Calculated properties

Ag3NbO4 in C2/c by r²SCAN -> net spin moment 0.00 μB/atom
orthorhombic La2CuO4(110) surface by r2SCAN+U+rVV10 (remark: may be polar) -> specific surface energy 1.39 J/m2
LiYAu4 in F-43m by LDA -> cell volume per atom 18.6 Å3/atom
YZrAs in P4/nmm by r²SCAN -> cell volume per atom 22.4 Å3/atom
Ca6NiCu5As6(120) surface in Amm2, non-spin-polarized by r²SCAN -> specific surface energy 0.89 J/m2
ordered BSe0.5S0.5 in P2/m by HSE06+D3 -> cell volume per atom 14.3 Å3/atom
Tl4RhRu3O14 in Pmma by r²SCAN -> energy cost of O2 loss 2.04 eV per molecule, first-step weight loss due to O2 release 1.2 %
ZnCoSe2 in I-42d, (100) surface, slab: large by the study of adsorption in HSE06+D4 (starting from r2SCAN+rVV10's structures) -> energy of adsorption of CO from the D4-corrected HSE06 hybrid functional -0.32 eV